Computed values

When an isolated sheet of ZrSnSe4 (P21/m, No. 11) (1 layer) is calculated with r2SCAN+D3(BJ), the energy of cleavage is 0.32 J/m2.
We ran PBEsol on gallium incorporated on the zinc sublattice (Ga_Zn) (6-fold site) in Au6Zn8Sn (R-3, No. 148) (1 in 16) (remark: doubtful) and found that its DOS within ~0.4 eV of EF is 0.244 states/eV per atom.
We ran r²SCAN on tin incorporated on the zinc sublattice (Sn_Zn) in LaAu4ZnAl2 (R-3m, No. 166) (1 in 4) and found that its DOS within ~0.4 eV of EF is 0.384 states/eV per atom.
We ran r²SCAN on Sr2Ni2As2N (C2/m, No. 12) and found that its computed VBM–CBM gap is 0.00 eV.